DFT results

Q: What does r2SCAN+U give for the (201) facet of copper hafnium tantalum oxide Cu$_{3}$Hf$_{2}$Ta$_{2}$O$_{12}$ (Pn$\bar{3}$) (remark: may be polar)?
A: The surface energy γ is 1.61 J/m².